crystal & symmetry & case & theory & remark & electron band mass [m_0] & experimental value \\
\hline
In2Al2STe3 & #156 & (0001) plane strained biaxially by +2%, remaining dimensions unchanged & HSE06+D3 & - & 0.22 & - \\
CaMgYTaO6 & #216 & - & MS2 & - & 1.21 & - \\
SrPb2SnTe3S & #6 & lattice fixed to that of CaPb2SnTe3S & HSE06 & - & 0.28 & - \\
Ca4SnGeS6 & C2/m & - & PBEsol & doubtful & 0.19 & - \\
corundum-type In2O3 & #167 & shear strain of +2.25% between the [1-100] and [11-20] directions & BLYP & - & 0.10 & unstrained In2O3 (Ia-3): electron mass 0.3 m_e (density-of-states) \\
InAl5P2As4 & #156 & -1.5% (0001) biaxial strain & r²SCAN+D3(BJ) & - & 0.33 & - \\
Sn2SiGeO8 & #51 & - & N12 & - & 0.26 & - \\
rock-salt CaO & Fm-3m & -3.6% biaxial strain in the (110) plane, other dimensions held & PBEsol & - & 0.52 & unstrained CaO (phase not stated): electron mass 0.68 m_e (700 to 800 K, polaron, Hall mobility) \\